First-principles data

When AlGaTe2 (P4/mmm) (1 + 1 superlattice) is calculated with r²SCAN+D3(BJ), the atomic volume is 24.4 Å3/atom.